DFT results

a vacancy on the Ga site near the interface of SiO2 on both polar surfaces of GaN (1.2 Å into the GaN from interface 2, the N face, (000-1), of GaN against SiO2, at a site bonded to 4 N) was studied in HSE06 (remark: one site in one model; the defect moves or rebonds away from this site), where its net spin polarization N↑ − N↓ in charge state -1 equals 2 μB, its shortest N···N separation across the vacancy, charge state -1 equals 2.83 angstrom and its maximum Hirshfeld spin moment on a single atom (N), charge state -1 equals 0.72 μB. interstitial C near the interface of nitrided SiO2 on the polar faces of 4H-SiC (0.6 Å into the amorphous SiO2 from interface 2, the C face, (000-1), of 4H-SiC against nitrided SiO2, bonded to 1 N + 1 O + 1 Si at charge +2, bonded to 1 N + 1 O + 2 Si at charge -2) was studied in HSE06 (remark: one site in one model), where its net spin polarization N↑ − N↓ in charge state 0 equals 0.00 μB, its nearest-neighbor distance of the C atom, to O, charge state 0 equals 1.248 angstrom and its atomic charge of C in the intrinsic atomic orbital basis, charge state 0 equals 0.08 e. titanium substituting for aluminum near the interface of amorphous Al2O3 on amorphous InGaZnO4 (0.5 Å into the amorphous Al2O3 from interface 2, at a site bonded to 4 O) was studied in HSE06 (remark: one site in one model), where its net spin polarization N↑ − N↓ in charge state +1 equals 0.00 μB, its nearest-neighbor distance of the Ti atom, to O, charge state +1 equals 1.747 angstrom and its atomic charge of Ti in the intrinsic atomic orbital basis, charge state +1 equals 1.55 e. O_i near the a-Al2O3/a-SiO2 interface (5.5 Å into the amorphous SiO2 from interface 1, bonded to 2 Si at charge +1, bonded to 2 Si at charge -2) was studied in HSE06 (remark: one site in one model; the defect moves or rebonds away from this site; its depth differs with its charge), where its net spin polarization N↑ − N↓ in charge state -2 equals 0.00 μB, its nearest-neighbor distance of the O atom, to Si, charge state -2 equals 1.597 angstrom and its atomic charge of O in the intrinsic atomic orbital basis, charge state -2 equals -0.92 e.